DFT results

[hybrid DFT (HSE06)] ordered Hf0.5Zr0.5O2 (Pc, no. 7), pair made of a Ti-on-Hf substitution and a Sr-on-Hf substitution (Ti_Hf–Sr_Hf), ordered phase of the alloy, minimum-energy defect configuration at each q (remark: the pair may not be bound; the supercell may bias an open shell's anisotropy; it may have changed its form; not checked against measurements): strain-induced shift in formation energy under +2% in-plane biaxial strain on (001), q = -4, EF = E_VBM = -458 meV